Computed values

Q: What does SevenNet-l3i5 (machine-learned potential) give for a Zn atom occupying an In lattice site in indium bismuthide in No. 129 (1 of 16 replaced)?
A: The substitution energy is 0.33 eV.

Q: What does PET-OMat-S (machine-learned potential) give for a P atom occupying a Ge lattice site (site 1 of 2) in ordered Si1.5Ge0.5C in No. 6 (1 of 4 replaced)?
A: The substitution energy is -0.84 eV.

Q: What does PBE+D3(BJ) give for an I atom occupying a Se lattice site (site 6 of 7) in Ta2W2Se7Te in No. 1 (1 of 14 replaced)?
A: The substitution energy is 0.13 eV.

Task: estimate the rev-vdW-DF2 result for Sb substituting for Se (site 2 of 4) in 4Hc-TaSe2 in P63mc (1 in 24) (remark: doubtful: it includes the strain energy of another functional's geometry).
Answer: substitution energy 2.23 eV

Q: What does SevenNet-0 (machine-learned potential) give for Pb substituting for Sb (site 3 of 3) in BiSb3S2Te4 in Cm (1 in 9) (remark: doubtful: it includes the strain energy of another functional's geometry)?
A: The substitution energy is -0.76 eV.

Q: What does DFT (LDA) give for an Ir atom occupying a Co lattice site in CoCuGa3 in No. 156 (1 of 6 replaced) (remark: doubtful: it includes the strain energy of another functional's geometry)?
A: The substitution energy is -0.11 eV.

Task: estimate the DFT (r2SCAN) result for Pb substituting for Sb in La2Sb in I4/mmm (1 in 10).
Answer: substitution energy 1.23 eV

Task: estimate the PET-OMat-S (machine-learned potential) result for an Ag atom occupying a Cu lattice site in AlCu in No. 166 (1 of 16 replaced).
Answer: substitution energy 0.34 eV

Q: What does DFT (LDA) give for a Zn atom occupying an Al lattice site in GaAlAsSb in No. 160 (1 of 7 replaced) (remark: doubtful: it includes the strain energy of another functional's geometry)?
A: The substitution energy is 0.84 eV.

Q: What does PET-MAD-S 1.6 (machine-learned potential) give for W substituting for Ru in RuO2 in P42/mnm (1 in 8)?
A: The substitution energy is -3.18 eV.

Task: estimate the AM05 result for a Mo atom occupying a vanadium lattice site in Ta2VB6 in No. 166 (1 of 4 replaced) (remark: doubtful: it includes the strain energy of another functional's geometry).
Answer: substitution energy 1.29 eV

Task: estimate the PET-OMat-S+D3(BJ) (machine-learned potential) result for an I atom occupying a S lattice site in Sn3SSe5 in No. 156 (1 of 4 replaced).
Answer: substitution energy -0.03 eV

Q: What does PET-OMAD-S (machine-learned potential) give for a Ta atom occupying a Nb lattice site in Nb2CP in No. 194 (1 of 16 replaced)?
A: The substitution energy is 0.03 eV.

Q: What does DFT-PBE give for a W atom occupying a Na lattice site in NaGa4 in No. 139 (1 of 5 replaced) (remark: doubtful: it includes the strain energy of another functional's geometry)?
A: The substitution energy is 3.36 eV.

Task: estimate the DFT-PBEsol result for Ge substituting for Al (next to 1 As and 3 P) in Ga3Al2P3As2 in Cm (1 in 6).
Answer: substitution energy 1.84 eV

Q: What does DFT-PBE give for a Ni atom occupying a Si lattice site in strontium disilicide in No. 213 (1 of 16 replaced) (remark: doubtful: it includes the strain energy of another functional's geometry)?
A: The substitution energy is -0.38 eV.

Task: estimate the PET-OMAD-S (machine-learned potential) result for a Se atom occupying a P lattice site in niobium phosphide in No. 109 (-2% biaxial strain in the (001) plane, 1/18 doping).
Answer: substitution energy 0.50 eV

Task: estimate the PET-OMat-S (machine-learned potential) result for a Pb atom occupying an In lattice site in Li2PdIn in No. 216 (1 of 8 replaced).
Answer: substitution energy 0.28 eV

Q: What does DFT-PBE give for Ti substituting for Ga (site 2 of 2) in GaAl2N3 in Cm (1 in 6)?
A: The substitution energy is -0.37 eV.

Q: What does DFT-PBEsol give for Ge substituting for Al in MgAl in R-3m (1 in 16) (remark: doubtful: it includes the strain energy of another functional's geometry)?
A: The substitution energy is -0.22 eV.

Q: What does DFT-PBE give for a Ge atom occupying a Si lattice site (3-fold site) in WRuSi in No. 157 (1 of 9 replaced) (remark: doubtful: it includes the strain energy of another functional's geometry)?
A: The substitution energy is 1.15 eV.

Task: estimate the SevenNet-0 (machine-learned potential) result for an Ir atom occupying a Ru lattice site in skutterudite LaRu4P12 (1 of 8 replaced).
Answer: substitution energy -0.23 eV

Q: What does r2SCAN+D3(BJ) give for a Nb atom occupying a W lattice site in WMoS3Se in No. 156 (1 of 4 replaced)?
A: The substitution energy is -1.01 eV.

Task: estimate the rev-vdW-DF2 result for a Bi atom occupying a W lattice site (next to 6 Se) in ordered WSe1.5Te0.5 in No. 156 (1 of 8 replaced) (remark: doubtful: it includes the strain energy of another functional's geometry).
Answer: substitution energy 4.22 eV

Q: What does PET-OMAD-S (machine-learned potential) give for a P atom occupying a Se lattice site (3-fold site) in GeSc2Se2Te2 in No. 160 (1 of 8 replaced) (remark: doubtful: it includes the strain energy of another functional's geometry)?
A: The substitution energy is 1.67 eV.

Task: estimate the PET-OMat-S (machine-learned potential) result for an Al atom occupying a Si lattice site (next to 4 Hf and 4 Si) in hafnium disilicide in No. 15 (1 of 20 replaced).
Answer: substitution energy 0.16 eV

Task: estimate the DFT (r2SCAN) result for an I atom occupying a Se lattice site in TaMoS2Se2 in No. 187 (1 of 8 replaced) (remark: doubtful: it includes the strain energy of another functional's geometry).
Answer: substitution energy 0.88 eV

Task: estimate the MACE-MPA-0 (machine-learned potential) result for a Cd atom occupying a Ga lattice site in InGaPSb in No. 160 (1 of 7 replaced).
Answer: substitution energy -0.15 eV

Task: estimate the SevenNet-0 (machine-learned potential) result for a P atom occupying an As lattice site in Nb6AlAs in No. 200 (1 of 4 replaced).
Answer: substitution energy -0.30 eV

Task: estimate the DFT-PBEsol result for a Cu atom occupying a Mg lattice site in B2 MgSc in No. 221 (1 of 16 replaced).
Answer: substitution energy -0.08 eV

Task: estimate the DFT-PBEsol result for a Si atom occupying a Sb lattice site (next to 1 Ga and 3 In) in In2GaAsSb2 in No. 156 (1 of 12 replaced) (remark: doubtful).
Answer: substitution energy 0.67 eV

Q: What does PET-OMAD-S+D3(BJ) (machine-learned potential) give for Ga substituting for In in zinc-blende InAs in F-43m (1 in 16)?
A: The substitution energy is -0.20 eV.